{"compound": "VMoN2", "space_group": "P-6m2, no. 187", "system": "(11-20)-oriented surface, t_film = 7.1 Å", "method": "PBEsol", "γ_surf [J/m2]": 2.43}
{"compound": "Ga2AlAsSb2", "space_group": "Imm2, no. 44", "system": "(010)-oriented surface, t_film = 8.6 Å", "method": "PBE+D3(BJ)", "remark": "doubtful: it includes the strain energy of another functional's geometry", "γ_surf [J/m2]": 0.70}
{"compound": "Sc3Al2N5", "space_group": "C2/m, no. 12", "system": "(100)-oriented surface, t_film = 13.2 Å", "method": "PBEsol", "γ_surf [J/m2]": 3.10}
{"compound": "MgLiSn", "space_group": "F-43m, no. 216", "system": "(110)-oriented surface, t_film = 9.0 Å", "method": "PBEsol", "γ_surf [J/m2]": 0.48}
{"compound": "B20 cobalt monosilicide", "space_group": "P2_13, no. 198", "system": "(001)-oriented surface, t_film = 8.8 Å", "method": "PBE", "remark": "doubtful: it includes the strain energy of another functional's geometry", "γ_surf [J/m2]": 1.89}
{"compound": "BaCdPF", "space_group": "P4/nmm, no. 129", "system": "(100)-oriented surface, t_film = 6.4 Å", "method": "PBEsol", "γ_surf [J/m2]": 0.75}
{"compound": "zinc-blende BP", "space_group": "F-43m", "system": "(110) surface, 6.4 Å film", "method": "MACE-MPA-0+D3(BJ) (machine-learned potential)", "γ_surf [J/m2]": 2.20}
{"compound": "L21 MnNi2Sb", "system": "(110)-oriented surface, t_film = 4.2 Å", "method": "RPBE", "γ_surf [J/m2]": 1.08}
{"compound": "Li2ZnGe", "space_group": "F-43m", "system": "(110) surface, 4.3 Å film", "method": "PBEsol", "γ_surf [J/m2]": 0.68}
{"compound": "zinc-blende gallium monoarsenide", "space_group": "F-43m, no. 216", "system": "(110)-oriented surface, t_film = 8.1 Å", "method": "Tersoff (force field)", "γ_surf [J/m2]": 0.92, "experiment": "surface energy 0.86 J/m² (zinc-blende, (110) face)"}
{"compound": "Ge2BiSbTe5", "space_group": "Cm, no. 8", "system": "(010)-oriented surface, t_film = 6.2 Å", "method": "MACE-MPA-0 (machine-learned potential)", "γ_surf [J/m2]": 0.08}
{"compound": "HfCoNiSi2", "space_group": "I-4m2, no. 119", "system": "(100)-oriented surface, t_film = 3.7 Å", "method": "PBEsol", "γ_surf [J/m2]": 2.37}
{"compound": "ZrNi4As2", "space_group": "P4_2/mnm, no. 136", "system": "(001)-oriented surface, t_film = 9.3 Å", "method": "PBEsol", "γ_surf [J/m2]": 1.90}
{"compound": "ZrSi2-type hafnium digermanide", "system": "(001)-oriented surface, t_film = 5.6 Å", "method": "SevenNet-0 (machine-learned potential)", "γ_surf [J/m2]": 1.25}
{"compound": "GeSiO4", "space_group": "P21", "system": "(001) surface, 14.1 Å film", "method": "PBE+D3", "remark": "doubtful: it includes the strain energy of another functional's geometry", "γ_surf [J/m2]": 1.53}
{"compound": "TiNiGe", "space_group": "Pnma, no. 62", "system": "(001)-oriented surface, t_film = 7.1 Å", "method": "BLYP", "remark": "doubtful: it includes the strain energy of another functional's geometry", "γ_surf [J/m2]": 1.60}
{"compound": "Cd5S4Se", "space_group": "Imm2, no. 44", "system": "(100)-oriented surface, t_film = 6.2 Å", "method": "PET-MAD-S 1.6 (machine-learned potential)", "γ_surf [J/m2]": 0.47}
{"compound": "TiGeSi", "space_group": "C2/c, no. 15", "system": "(001)-oriented surface, t_film = 10.9 Å", "method": "LDA", "remark": "doubtful: it includes the strain energy of another functional's geometry", "γ_surf [J/m2]": 2.09}
{"compound": "Ga2AlPAs2", "space_group": "Cm", "system": "(010) surface, 7.9 Å film", "method": "SCAN", "remark": "doubtful: it includes the strain energy of another functional's geometry", "γ_surf [J/m2]": 0.82}
{"compound": "EuGe2-type calcium disilicide", "system": "(11-20)-oriented surface, t_film = 7.7 Å", "method": "LDA", "remark": "doubtful: it includes the strain energy of another functional's geometry", "γ_surf [J/m2]": 1.04}
{"compound": "zinc-blende gallium monophosphide", "system": "(110)-oriented surface, t_film = 7.7 Å", "method": "PBEsol", "γ_surf [J/m2]": 0.87, "experiment": "surface energy 1.9 J/m² (zinc-blende, (110) face)"}
{"compound": "rhombohedral cadmium metastannate", "system": "(0001)-oriented surface, t_film = 19.7 Å", "method": "PBE", "remark": "doubtful: it includes the strain energy of another functional's geometry", "γ_surf [J/m2]": 0.66}
{"compound": "NiAs-type NiTe", "space_group": "P63/mmc", "system": "(11-20) surface, 6.0 Å film", "method": "PBE", "remark": "doubtful: it includes the strain energy of another functional's geometry", "γ_surf [J/m2]": 0.46}
{"compound": "B2 ScRh", "system": "(110)-oriented surface, t_film = 13.5 Å", "method": "PBEsol", "remark": "doubtful", "γ_surf [J/m2]": 1.77}